Calculated properties

zirconium orthogermanate (ZrGeO4) (space group P4/nbm)
functional: PBE+U+D3(BJ)-ATM
remark: doubtful
hole effective mass (harmonic mean over directions): 2.568 mₑ

CaMgNH (space group I41md)
functional: PET-OMAD-S+D3(BJ) (machine-learned potential)
single-crystal elastic constant C44: 48.70 GPa
Poisson's ratio (Voigt–Reuss–Hill average): 0.182
polycrystalline longitudinal sound velocity: 7.449 km s⁻¹
vt (polycrystal): 4.643 km s⁻¹
θD from elastic constants: 655.1 K

ordered In0.8Ga0.2Sb (space group Imm2), +1.2% uniaxial strain parallel to [001]
functional: DFT (r2SCAN)
E_strain: 0.625 meV/atom
axial stress under uniaxial loading (tensile positive): 0.528 GPa

ordered Hf0.25Zr0.75Se2 (space group P-3m1), under biaxial strain of +1% in the (0001) plane
functional: HSEsol
calculated lowest direct bandgap: 0.788 eV

ordered W0.8Mo0.2C (space group Cm)
functional: MACE-MPA-0 (machine-learned potential)
ΔHf: -0.11 eV atom⁻¹

tin tungsten oxide (SnWO5) (space group I4mm), pressurized to 6 GPa
functional: BLYP
calculated electronic band gap: 1.76 eV

SnSe2, sheet
functional: PBEsol+D3(BJ)
electron affinity (EA): 5.37 eV

Ti-Nb-Co compound TiNbCo4 (space group F-43m), under biaxial strain of +0.75% in the (001) plane
functional: DFT (PBE)
magnetization M: 0.24 μB/atom

ordered Sn0.5Si0.5C (space group P63mc)
functional: DFT (PBEsol)
bulk elastic modulus: 170 GPa

bismuth tantalum selenide (BiTaSe4) (space group Cmmm)
functional: MACE-MPA-0 (machine-learned potential)
ΔHf: -0.38 eV atom⁻¹

RuPtNiSi6 (space group P3m1)
functional: MACE-MPA-0 (machine-learned potential)
single-crystal elastic constant C44: 23.16 GPa

lead monoselenide (PbSe), free-standing 2D crystal, uniaxial strain of -1% in the sheet plane, transverse to the shortest primitive vector
functional: GFN1-xTB (tight binding)
lowest optical phonon frequency at Γ (imaginary shown as negative): 42.69 cm-1